Relaxed structures from a DFT study of the etch step ClF3(g) → ClF (on 1 As) + 2 F (each on 1 Ga) (ClF3 breaking its Cl-F bond) on bare GaAs(110)

They can include metastable forms, forms that only their symmetry keeps from distorting, and reference structures, such as a clean host or a free molecule. Many lattices were held, and may come from another functional. Learned potentials proposed many of the starting structures, and made any amorphous part.

A slab (30 As, 1 Cl, 3 F and 30 Ga atoms), relaxed in r2SCAN+rVV10 with the first 24 atoms held:
64
Lattice="11.9803 0 0 0 11.2952 0 0 0 25" pbc="T T F"
As 1.997 1.584 6
As 5.99 1.583 6.001
As 9.984 1.584 6
As 1.997 7.231 6
As 5.99 7.231 6
As 9.984 7.231 6
Ga 0 0.397 6.671
Ga 3.993 0.396 6.671
Ga 7.987 0.396 6.671
Ga 0 6.044 6.671
Ga 3.993 6.044 6.671
Ga 7.987 6.044 6.671
Ga 1.996 2.787 8.159
Ga 5.99 2.787 8.159
Ga 9.984 2.787 8.159
As 0 4.211 8.239
As 3.993 4.21 8.239
As 7.987 4.21 8.239
Ga 1.997 8.434 8.158
Ga 5.99 8.434 8.159
Ga 9.984 8.434 8.158
As 0 9.858 8.238
As 3.993 9.858 8.238
As 7.987 9.858 8.238
Ga 3.991 0.001 10.248
Ga 11.969 0.027 10.215
As 1.996 1.45 10.245
As 5.984 1.441 10.233
As 9.967 1.444 10.24
Ga 4.025 5.64 10.232
Ga 11.959 5.639 10.233
As 2.004 7.034 10.2
As 6.01 7.078 10.248
As 9.976 7.08 10.239
Ga 8 5.623 10.251
Ga 7.978 11.281 10.26
Ga 2.006 8.605 12.092
As 0.01 4.149 12.2
As 3.97 4.181 12.217
As 8.003 4.185 12.243
As 11.954 9.912 12.176
Ga 6.009 2.745 12.35
Ga 5.948 8.466 12.302
Ga 9.983 8.468 12.288
As 7.97 9.876 12.287
As 4.012 9.951 12.269
Ga 2.005 2.67 12.426
Ga 9.985 2.695 12.393
Ga 11.65 5.931 13.757
Ga 4.216 5.968 13.808
Ga 7.936 6.024 13.798
Ga 8.009 0.435 13.891
As 1.906 6.965 13.964
Ga 0.111 0.104 14.117
Ga 4.04 0.188 14.238
As 10.075 1.493 14.528
As 6.017 1.628 14.489
As 6.013 7.31 14.541
As 9.885 7.293 14.514
As 2.022 1.548 14.552
F 0.229 9.855 15.271
F 4.193 10.224 15.524
Cl 1.797 8.539 15.936
F 2.999 7.59 16.642

A slab (30 As, 1 Cl, 3 F and 30 Ga atoms), relaxed in r2SCAN+rVV10 with the first 24 atoms held:
64
Lattice="11.9803 0 0 0 11.2952 0 0 0 25" pbc="T T F"
As 1.997 1.584 6
As 5.99 1.583 6.001
As 9.984 1.584 6
As 1.997 7.231 6
As 5.99 7.231 6
As 9.984 7.231 6
Ga 0 0.397 6.671
Ga 3.993 0.396 6.671
Ga 7.987 0.396 6.671
Ga 0 6.044 6.671
Ga 3.993 6.044 6.671
Ga 7.987 6.044 6.671
Ga 1.996 2.787 8.159
Ga 5.99 2.787 8.159
Ga 9.984 2.787 8.159
As 0 4.211 8.239
As 3.993 4.21 8.239
As 7.987 4.21 8.239
Ga 1.997 8.434 8.158
Ga 5.99 8.434 8.159
Ga 9.984 8.434 8.158
As 0 9.858 8.238
As 3.993 9.858 8.238
As 7.987 9.858 8.238
As 2.002 1.426 10.222
As 5.991 1.449 10.247
Ga 4.015 5.638 10.246
As 1.998 7.051 10.197
As 6.007 7.068 10.22
As 9.97 7.064 10.219
Ga 4.01 11.286 10.244
Ga 7.984 11.291 10.244
Ga 11.975 11.291 10.239
As 9.984 1.447 10.251
Ga 7.987 5.609 10.262
Ga 11.967 5.636 10.252
Ga 2.012 2.856 12.235
As 4.017 4.246 12.241
As 11.967 9.805 12.204
As 4.008 9.859 12.206
As 7.975 9.859 12.219
As 0.001 4.247 12.253
As 7.972 4.215 12.293
Ga 2.035 8.417 12.259
Ga 5.979 8.397 12.299
Ga 9.954 8.39 12.295
Ga 5.982 2.733 12.381
Ga 9.982 2.788 12.35
Ga 11.781 0.301 13.799
Ga 7.957 0.381 13.821
Ga 7.975 6.087 13.869
As 2.004 6.75 14.029
As 2.039 1.241 14.108
Ga 11.742 5.736 14.248
Ga 4.228 11.259 14.201
Ga 4.233 5.721 14.253
As 6.003 1.583 14.546
As 9.936 1.605 14.536
As 6.021 7.321 14.486
As 9.94 7.319 14.475
F 3.984 10.077 15.518
F 4.288 4.536 15.577
F 11.642 4.608 15.618
Cl 1.881 2.468 15.881
